First-principles data

Q: What does LAK on r2SCAN geometries give for an O atom (bonded to 2 Ga and 1 Zn; 3.08 Å from the defect) at an O vacancy holding two H (charge 0; as two H on metals; the missing O was bonded to 3 Zn; nearest metals Zn at 1.6 Å, Zn at 2.1 Å, Zn at 2.3 Å, Zn at 3.1 Å and In at 3.7 Å) in amorphous InGaZnO4 (cooled at 270 K/ps) (remark: such values missed their lab check; a learned potential made the glass)?
A: The quadrupole coupling C_Q of ¹⁷O is 4.08 MHz.